Within DFT-r2SCAN, the Pa-Mn compound PaMn2 (P63/mmc, no. 194) is found to have a bulk modulus B of 72 GPa.
LaInB2O6 (R-3, no. 148) was studied in DFT-r2SCAN, where its bulk modulus B equals 145 GPa.
Within DFT-r2SCAN, manganese titanium oxide (MnTiO4) (Cmmm, no. 65) is found to have a bulk modulus B of 244 GPa.
Within DFT-r2SCAN, CuW2O6 (R32) is found to have a bulk modulus B of 184 GPa.
the Tl-Bi compound Tl2Bi (P-3m1, no. 164) was studied in DFT-PBEsol, where its bulk modulus B equals 39 GPa.
the Co-Ni-Ga compound Co6Ni9Ga (P-6m2, no. 187) was studied in DFT-r2SCAN, where its bulk modulus B equals 213 GPa.
Within r2SCAN+rVV10, Sb2SeS2 (R-3m) is found to have a bulk modulus B of 36 GPa.
Within r2SCAN+U, TiNbO4 (Pc) is found to have a bulk modulus B of 194 GPa.
ZnMgAsI (P-3m1, no. 164) was studied in DFT-r2SCAN, where its bulk modulus B equals 23 GPa.
Within r2SCAN+rVV10, In5Se2S4 (R-3m, no. 166) is found to have a bulk modulus B of 44 GPa.
Within r2SCAN+rVV10, copper magnesium selenide (CuMg2Se6) (Pnnm, no. 58) is found to have a bulk modulus B of 60 GPa.
strontium mercury silicide (Sr4HgSi) (P21/m, no. 11) was studied in DFT-r2SCAN, where its bulk modulus B equals 26 GPa.
Within DFT-PBEsol, nickel boride (Ni3B) (R-3c, no. 167) is found to have a bulk modulus B of 218 GPa.
Within r2SCAN+rVV10, scandium aluminum carbide (ScAl3C3) (P63/mmc, no. 194) is found to have a bulk modulus B of 179 GPa.
Within DFT-r2SCAN, potassium iridium oxide (KIrO2) (R-3m, no. 166) is found to have a bulk modulus B of 135 GPa.
Within DFT-r2SCAN, W3IrC2 (P-6m2) is found to have a bulk modulus B of 374 GPa.
Within DFT-r2SCAN, CuAl3Sb2Te2 (P-4m2) is found to have a bulk modulus B of 56 GPa.
barium lead titanium oxide (Ba2PbTiO6) (Amm2, no. 38) was studied in DFT-r2SCAN, where its bulk modulus B equals 114 GPa.
Within DFT-r2SCAN, SrCa6Pd3O12 (P2/c) is found to have a bulk modulus B of 115 GPa.
Within DFT-r2SCAN, barium tin iridium oxide (BaSnIr2O6) (C2/m, no. 12) is found to have a bulk modulus B of 95 GPa.
Within DFT-r2SCAN, Ga4GeAs3 (P-43m) is found to have a bulk modulus B of 68 GPa.
Within r2SCAN+U+rVV10, V2O5 (Cmm2) is found to have a bulk modulus B of 93 GPa. In the lab, V2O5 (Pmmn) shows a bulk modulus of 50 GPa.
yttrium thorium nitride (Y2Th2N3) (R-3m, no. 166) was studied in DFT-r2SCAN, where its bulk modulus B equals 115 GPa.
the Nb-Co-Sn compound Nb2Co3Sn2 (R3m, no. 160) was studied in DFT-r2SCAN, where its bulk modulus B equals 174 GPa.